{"formula": "As4Ir4Se3Te", "sg": "R3", "xc": "vdW-DF-cx", "remark": "doubtful: it includes the strain energy of another functional's geometry", "energy relative to the composition-weighted average of IrAsTe and IrAsSe in their P213 forms [meV/atom]": 21.93}